DFT results

AlN, strontium atom occupying an aluminum lattice site (Sr_Al), charge state -1 / r2SCAN meta-GGA / Sr self-force constant along the softest principal axis: 16.7 eV/Å² / middle eigenvalue of the on-site force-constant matrix of Sr: 17.7 eV/Å² / on-site force constant of Sr along the stiffest direction: 17.7 eV/Å²
GaAs, strontium atom occupying a gallium lattice site (Sr_Ga), q = -1, with off-site relaxation of the strontium atom / GGA-PBEsol (remark: from a small supercell, whose images affect the defect strongly; rough, as an atom is too loosely held to be harmonic) / Sr self-force constant along the softest principal axis: 4.3 eV/Å² / middle eigenvalue of the on-site force-constant matrix of Sr: 4.3 eV/Å² / on-site force constant of Sr along the stiffest direction: 9.1 eV/Å²
MgO, strontium atom occupying a magnesium lattice site (Sr_Mg), zero net charge / GGA-PBEsol / direction-independent on-site spring constant k of strontium: 19.4 eV/Å²
4H-SiC, strontium atom occupying a silicon lattice site (Sr_Si), 4H polytype, quasicubic silicon site, -2 charge state / r2SCAN meta-GGA / Sr self-force constant along the softest principal axis: 18.0 eV/Å² / middle eigenvalue of the on-site force-constant matrix of Sr: 18.0 eV/Å² / on-site force constant of Sr along the stiffest direction: 18.2 eV/Å²